Crystal  Theory  Remark  Electron injection barrier [eV]  Hole injection barrier [eV]
GeSe(001) [Pnma] contacted by Zr3O(10-11) [R-3c]  r²SCAN+rVV10 with HSE06 band edges  this method failed a lab check: a barrier's change between two metals on one substrate  0.798  0.534
CaPdF6(01-12) [R-3] contacted by Al(111) [Fm-3m]  r²SCAN+rVV10 with HSE06 band edges  this method failed a lab check: a barrier's change between two metals on one substrate  1.10  3.34
I4/mmm TiAl3(001) on Pm-3m LaAlO3(100)  r²SCAN+rVV10 with HSE06 band edges  this method failed a lab check: a barrier's change between two metals on one substrate  0.863  4.01
AlInAs2(001) [P-4m2] [zincblende (100)] contacted by TiN(100) [Fm-3m]  r²SCAN+rVV10 with HSE06 band edges  this method failed a lab check: a barrier's change between two metals on one substrate  0.668  0.730
GeS(100) [Pnma] contacted by Pt2B(10-10) [P6_3/mmc]  r²SCAN+rVV10 with HSE06 band edges  this method failed a lab check: a barrier's change between two metals on one substrate  0.922  0.767
KMnF3(100) [Pm-3m] contacted by FeRh(100) [Pm-3m]  r²SCAN+rVV10 with HSE06 band edges  this method failed a lab check: a barrier's change between two metals on one substrate  2.55  2.53
BaSnO3(100) [Pm-3m] contacted by Pt3Te4(0001) [R-3m]  r²SCAN+rVV10 with HSE06 band edges  this method failed a lab check: a barrier's change between two metals on one substrate  0.807  1.78
monolayer MoSe2 on Mo(100)  r²SCAN+rVV10 with HSE06 band edges  the sheet didn't stay whole; this method failed a lab check: a barrier's change between two contacts, against spectra  0.799  1.01